DFT results

Calculations on a (103)-oriented surface of Pd4 Se1 (P-42_1c, tetragonal) with r²SCAN yield a surface energy of 1.17 J/m².

With r²SCAN, we obtain for Ga3 Ge2 Ir1 Y3 (P-62m, hexagonal) a net magnetic moment of 0.00 μB per atom.

With r²SCAN+rVV10, we obtain for LaAu (Cmcm) a volume of 27.2 Å³ per atom.

With r²SCAN+U, with HSE06's ε∞, we obtain for MnFeSiO4 (Pnma) a static dielectric constant of 8.9.

Calculations on Fe1 Na1 O4 P1 (Pnma, orthorhombic) with r²SCAN+rVV10 yield a net magnetic moment of 0.00 μB per atom.

Calculations on Pd5 Sn1 Y1 (Pnma, orthorhombic) with r²SCAN+rVV10 yield a volume of 17.6 Å³ per atom.

With r²SCAN, we obtain for S7 Tm5 (C2/m, monoclinic) (remark: 4f moments left out) a net magnetic moment of 0.00 μB per atom.

Calculations on O12 Sn1 V6 (R-3, rhombohedral) with r²SCAN yield a volume of 10.0 Å³ per atom.